DFT results

Compound  Symmetry  Functional  Mean electron effective mass [electron masses]
orthorhombic Cl12OsSe2  Fdd2  r2SCAN+rVV10  12.00